Calculated properties

compound; space group; system; method; free path beyond which half of the heat is carried at 300 K by the Boltzmann equation in a learned potential [nm]
K4CdP2; R-3m; temperature: 300; Boltzmann equation in PET-MAD (on a structure that the potential relaxed and DFT didn't); 15.7
KLiS; P4/nmm; temperature: 300; Boltzmann equation in PET-MAD (on a structure that the potential relaxed and DFT didn't); 13.6
K4BeP2; R-3m; temperature: 300; Boltzmann equation in PET-MAD (on a structure that the potential relaxed and DFT didn't); 11.6